Simulation summary

Crystal	Symmetry	Case	Functional	Result
monoclinic HfO2	P21/c, no. 14	Sr-on-Hf substitution complexed with a Ta-on-Hf substitution, charge -2, spin 1/2, about C1 symmetry, nucleus: O with 1 Ta at 2.04 Å and 2 Hf at 2.06 to 2.12 Å, 2.04 Å from the atom with the most spin	PBEsol on HSE06 geometries	isotropic ¹⁷O hyperfine coupling a 3.44 MHz; axial ¹⁷O hyperfine coupling b (A∥ = a + 2b) -2.97 MHz; net spin on the atom (in its Voronoi cell) 0.038 electrons
baddeleyite (ZrO2)	-	Hf-on-Zr substitution complexed with a Si-on-Zr substitution, charge -1, spin 1/2, about C1 symmetry, nucleus: O with 1 Si at 1.69 Å and 2 Zr at 2.15 Å, 1.69 Å from the atom with the most spin	DD-PBE0 on HSE06 geometries	isotropic ¹⁷O hyperfine coupling a -30.6 MHz; axial ¹⁷O hyperfine coupling b (A∥ = a + 2b) -8.12 MHz; quadrupole coupling eQVzz/h of ¹⁷O 2.39 MHz; net spin on the atom (in its Voronoi cell) 0.048 electrons